Computed values

crystal  space group  functional  remark  result
Sc2GeS4  R-3m  PET-OMat-S+D3(BJ) (machine-learned potential)  -  elastic stiffness constant C44 5.06 GPa; ν (Hill average) 0.329
TiNi4  I4/m  MACE-MPA-0 (machine-learned potential)  -  elastic stiffness constant C44 103.7 GPa; ν (Hill average) 0.320; speed of sound (longitudinal, polycrystalline) 5.718 km s⁻¹; speed of sound (shear waves, polycrystal) 2.941 km s⁻¹; ΘD (elastic) 432.2 K
CuIn2AsS2  I-4m2  DFT (PBEsol)  -  elastic stiffness constant C44 32.64 GPa; ν (Hill average) 0.334; speed of sound (longitudinal, polycrystalline) 4.410 km s⁻¹; speed of sound (shear waves, polycrystal) 2.200 km s⁻¹; ΘD (elastic) 258.1 K
VCr2SiC4  P3m1  MACE-MPA-0 (machine-learned potential)  -  elastic stiffness constant C44 61.21 GPa; ν (Hill average) 0.356; speed of sound (longitudinal, polycrystalline) 6.946 km s⁻¹; speed of sound (shear waves, polycrystal) 3.287 km s⁻¹; ΘD (elastic) 508.1 K
CsNdO2  R-3m  SevenNet-l3i5 (machine-learned potential)  -  elastic stiffness constant C44 20.35 GPa; ν (Hill average) 0.286; speed of sound (longitudinal, polycrystalline) 4.362 km s⁻¹; speed of sound (shear waves, polycrystal) 2.388 km s⁻¹; ΘD (elastic) 288.6 K
RbCaCO3F  P-6m2  SevenNet-0+D3(BJ) (machine-learned potential)  -  elastic stiffness constant C44 18.26 GPa; ν (Hill average) 0.302; speed of sound (longitudinal, polycrystalline) 5.147 km s⁻¹; speed of sound (shear waves, polycrystal) 2.741 km s⁻¹; ΘD (elastic) 367.9 K
SnSi5C6  P3m1  PET-OMAD-S (machine-learned potential)  -  elastic stiffness constant C44 119.9 GPa; ν (Hill average) 0.200; Vickers hardness HV from an empirical formula 22.17 GPa; speed of sound (longitudinal, polycrystalline) 9.788 km s⁻¹; speed of sound (shear waves, polycrystal) 5.996 km s⁻¹; ΘD (elastic) 880.2 K
Ba2SbH  P4/nmm  PET-MAD-S 1.6 (machine-learned potential)  -  elastic stiffness constant C44 15.34 GPa; ν (Hill average) 0.217; speed of sound (longitudinal, polycrystalline) 3.402 km s⁻¹; speed of sound (shear waves, polycrystal) 2.046 km s⁻¹; ΘD (elastic) 211.8 K
TaNb2TiN4  P3m1  PET-MAD-S 1.6 (machine-learned potential)  -  elastic stiffness constant C44 201.2 GPa; ν (Hill average) 0.169; speed of sound (longitudinal, polycrystalline) 7.691 km s⁻¹; speed of sound (shear waves, polycrystal) 4.853 km s⁻¹; ΘD (elastic) 724.1 K
Ti8Mo2CoNi  I4/mmm  EAM (force field)  -  elastic stiffness constant C44 86.20 GPa; ν (Hill average) 0.339; speed of sound (longitudinal, polycrystalline) 5.768 km s⁻¹; speed of sound (shear waves, polycrystal) 2.849 km s⁻¹; ΘD (elastic) 376.9 K
RbNa2As  Fm-3m  AM05  -  elastic stiffness constant C44 7.75 GPa; ν (Hill average) 0.297; speed of sound (longitudinal, polycrystalline) 3.181 km s⁻¹; speed of sound (shear waves, polycrystal) 1.710 km s⁻¹; ΘD (elastic) 190.0 K
CdAg2TiS4  I-4  MACE-MPA-0 (machine-learned potential)  -  elastic stiffness constant C44 19.90 GPa; ν (Hill average) 0.369; speed of sound (longitudinal, polycrystalline) 3.857 km s⁻¹; speed of sound (shear waves, polycrystal) 1.755 km s⁻¹; ΘD (elastic) 203.5 K
Ca4Mn4Sn3Ge  I4mm  MACE-MPA-0 (machine-learned potential)  not the ground state  elastic stiffness constant C44 23.19 GPa; ν (Hill average) 0.263; speed of sound (longitudinal, polycrystalline) 3.928 km s⁻¹; speed of sound (shear waves, polycrystal) 2.227 km s⁻¹; ΘD (elastic) 254.1 K
RhPt2Mg3  P4/mmm  MACE-MPA-0 (machine-learned potential)  -  elastic stiffness constant C44 77.78 GPa; ν (Hill average) 0.366
K2NaLiTe2  P-4m2  PET-MAD-S 1.6 (machine-learned potential)  -  elastic stiffness constant C44 10.27 GPa; ν (Hill average) 0.261; speed of sound (longitudinal, polycrystalline) 3.357 km s⁻¹; speed of sound (shear waves, polycrystal) 1.908 km s⁻¹; ΘD (elastic) 198.3 K
SrSnSe2  R-3m  PET-OMAD-S (machine-learned potential)  -  elastic stiffness constant C44 41.16 GPa; ν (Hill average) 0.270; speed of sound (longitudinal, polycrystalline) 3.966 km s⁻¹; speed of sound (shear waves, polycrystal) 2.226 km s⁻¹; ΘD (elastic) 241.5 K
In5Al2As5Bi2  R3m  PET-MAD-S 1.6 (machine-learned potential)  -  elastic stiffness constant C44 21.73 GPa; ν (Hill average) 0.299; speed of sound (longitudinal, polycrystalline) 3.815 km s⁻¹; speed of sound (shear waves, polycrystal) 2.043 km s⁻¹; ΘD (elastic) 220.3 K
AlLaAg2  R-3m  PET-OMAD-S (machine-learned potential)  -  elastic stiffness constant C44 23.21 GPa; ν (Hill average) 0.332; speed of sound (longitudinal, polycrystalline) 3.720 km s⁻¹; speed of sound (shear waves, polycrystal) 1.867 km s⁻¹; ΘD (elastic) 221.9 K
BaAuAl6  P4/mmm  PET-OMAD-S (machine-learned potential)  -  elastic stiffness constant C44 40.97 GPa; ν (Hill average) 0.271; speed of sound (longitudinal, polycrystalline) 4.802 km s⁻¹; speed of sound (shear waves, polycrystal) 2.691 km s⁻¹; ΘD (elastic) 323.7 K
LaPt2Cd2  I4/mmm  MACE-MPA-0 (machine-learned potential)  -  elastic stiffness constant C44 7.01 GPa; ν (Hill average) 0.413; speed of sound (longitudinal, polycrystalline) 3.042 km s⁻¹; speed of sound (shear waves, polycrystal) 1.172 km s⁻¹; ΘD (elastic) 140.0 K
InGa4P3Sb2  R3m  DFT (PBEsol)  -  elastic stiffness constant C44 32.63 GPa; ν (Hill average) 0.265; Vickers hardness HV from an empirical formula 5.370 GPa; speed of sound (longitudinal, polycrystalline) 4.737 km s⁻¹; speed of sound (shear waves, polycrystal) 2.678 km s⁻¹; ΘD (elastic) 305.5 K
Ge4MgSSe4  R3m  r2SCAN meta-GGA  -  elastic stiffness constant C44 -21.59 GPa
Mg4NbO5  I4/m  PET-OMat-S (machine-learned potential)  -  elastic stiffness constant C44 73.89 GPa; ν (Hill average) 0.257; speed of sound (longitudinal, polycrystalline) 7.659 km s⁻¹; speed of sound (shear waves, polycrystal) 4.380 km s⁻¹; ΘD (elastic) 662.9 K
MgNi2In  P4/mmm  PET-OMat-S (machine-learned potential)  -  elastic stiffness constant C44 75.60 GPa; ν (Hill average) 0.345; speed of sound (longitudinal, polycrystalline) 4.656 km s⁻¹; speed of sound (shear waves, polycrystal) 2.263 km s⁻¹; ΘD (elastic) 308.8 K